ionizing collision of an electron with a free WCl₅(AsH₃) molecule producing WCl₄(AsH₃) + Cl⁺ + 2e; ωB97M-V//ωB97X-D3(BJ) (remark: not checked against measurements); thermodynamic threshold energy at 0 K: 15.49 eV
ionizing collision of an electron with a free CrO₂Cl₂ molecule producing CrOCl₂ + O⁺ + 2e; ωB97M-V//ωB97X-D3(BJ) (remark: not checked against measurements; unsure, as CCSD(T) disagrees; the double hybrid and the other functionals disagree); thermodynamic threshold energy at 0 K: 17.15 eV
gas-phase dissociative electron attachment e⁻ + SnMe2Cl2 → SnMeCl2⁻ + CH3; ωB97M-V//ωB97X-D3(BJ) (remark: not checked against measurements); thermodynamic threshold energy at 0 K: -0.21 eV
the gas-phase dissociative ionization e⁻ + CuCl(PH3) → CuCl⁺ + PH3 + 2 e⁻; r2SCAN-D4//ωB97X-D3(BJ) (remark: not checked against measurements); thermodynamic threshold energy at 0 K: 11.87 eV
gas-phase dissociative ionization e⁻ + SiH3(Me-amd) → SiH3 + Me-amd⁺ (rearranged) + 2 e⁻, Me-amd: N,N'-dimethylacetamidinato; r2SCAN-D4//ωB97X-D3(BJ) (remark: not checked against measurements); thermodynamic threshold energy at 0 K: 11.81 eV
the gas-phase dissociative electron attachment e⁻ + HfCl4(OH2) → HfCl3(OH2)⁻ + Cl; ωB97M-V//ωB97X-D3(BJ) (remark: not checked against measurements); thermodynamic threshold energy at 0 K: 4.04 eV
dissociative electron attachment to gas-phase GaF₃(THF) yielding F⁻ and GaF₂(THF), thf: tetrahydrofuran; PBE0-D3(BJ)//ωB97X-D3(BJ) (remark: not checked against measurements); thermodynamic threshold energy at 0 K: 2.21 eV
the gas-phase ion-pair formation e⁻ + SiHFI → SiFI⁺ + H⁻ + e⁻; CCSD(T)//ωB97X-D3(BJ) (remark: not checked against measurements); thermodynamic threshold energy at 0 K: 10.65 eV